{"formula": "PbSnP4N8", "sg": "R3m", "case": "(11-23) surface", "xc": "r²SCAN+rVV10", "remark": "may be polar", "surface energy [J/m²]": 1.68}
{"formula": "KCuMgSnS4 (0001) surface", "sg": "P3_1", "xc": "r2SCAN", "surface energy [J/m²]": 0.32}
{"formula": "thallium(I) perrhenate (011) surface", "sg": "Pbcn", "xc": "r²SCAN+rVV10", "remark": "perhaps lowered by a distortion", "surface energy [J/m²]": 0.27}
{"formula": "Cu4Zn (103) surface", "sg": "I4/mmm", "xc": "r²SCAN+rVV10", "surface energy [J/m²]": 1.83}
{"formula": "Lu2ZrN2 (0001) surface", "sg": "P-3m1", "xc": "r²SCAN+rVV10", "surface energy [J/m²]": 1.53}
{"formula": "ZnTiN2", "sg": "Pna21", "case": "(120) surface", "xc": "r2SCAN", "surface energy [J/m²]": 1.75}
{"formula": "W2MoAu2Si5", "sg": "Pmmn", "case": "(001) surface, another cut", "xc": "r2SCAN", "surface energy [J/m²]": 1.20}
{"formula": "YZrRe3Os (0001) surface", "sg": "R3m", "xc": "r2SCAN", "surface energy [J/m²]": 2.47}
{"formula": "tetragonal beta-bismuth(III) oxide (001) surface", "xc": "r2SCAN", "surface energy [J/m²]": 0.39}
{"formula": "TlGa5(OH)6F12 (012) surface", "sg": "P-1", "xc": "r2SCAN", "surface energy [J/m²]": 0.65}
{"formula": "PZO (01-12) surface", "sg": "R3c", "xc": "r2SCAN", "remark": "may be polar", "surface energy [J/m²]": 1.15}
{"formula": "Zr6Ni7Sn6 (150) surface", "sg": "C222", "xc": "r2SCAN", "surface energy [J/m²]": 1.98}
{"formula": "FeIrAl2", "sg": "I4/mmm", "case": "(112) surface", "xc": "r2SCAN", "surface energy [J/m²]": 1.94}
{"formula": "Nb3N", "sg": "Pnma", "case": "(031) surface", "xc": "r2SCAN", "surface energy [J/m²]": 2.51}
{"formula": "Y6WO12 (0001) surface", "sg": "R-3", "xc": "r2SCAN", "surface energy [J/m²]": 0.89}
{"formula": "Ag13Cu10Te3I21 (001) surface", "sg": "Pmm2", "xc": "r²SCAN+rVV10", "surface energy [J/m²]": 0.20}
{"formula": "YRh5 (10-11) surface", "sg": "P6/mmm", "xc": "r2SCAN", "surface energy [J/m²]": 1.98}
{"formula": "CaCeHfPN5 (101) surface", "sg": "Fmmm", "xc": "r2SCAN", "surface energy [J/m²]": 1.38}
{"formula": "Ba3Sr3Lu2Ir2O12", "sg": "R32", "case": "(10-10) surface", "xc": "r2SCAN", "surface energy [J/m²]": 1.30}
{"formula": "IrGe4As3 (111) surface", "sg": "P1", "xc": "r²SCAN+rVV10", "remark": "may be polar", "surface energy [J/m²]": 1.31}
{"formula": "AgZn2GaTe4", "sg": "I-42m", "case": "(110) surface", "xc": "r2SCAN", "surface energy [J/m²]": 0.30}
{"formula": "Zr2In", "sg": "P63/mmc", "case": "(10-10) surface", "xc": "r2SCAN", "surface energy [J/m²]": 1.74}
{"formula": "MgBeS2", "sg": "Pna21", "case": "(100) surface", "xc": "r2SCAN", "surface energy [J/m²]": 0.58}
{"formula": "Ba6Cd2As2S5 (0001) surface", "sg": "R-3m", "xc": "r2SCAN", "surface energy [J/m²]": 0.52}